crystal & space group & functional & result \\
\hline
SiIn & Fm$\bar{3}$m & revPBE & density of states at the Fermi level 0.532 states/eV per atom; mean Fermi velocity 11.77 10⁵ m/s \\
Cu5NiSn2 & Pmm2 & r²SCAN & density of states at the Fermi level 0.334 states/eV per atom \\
CaCu5-type Cu$_{5}$La & P6/mmm & PW91 & density of states at the Fermi level 0.658 states/eV per atom \\
In$_{2}$Zr$_{4}$BO & P$\bar{3}$m1 & AM05 & density of states at the Fermi level 0.462 states/eV per atom \\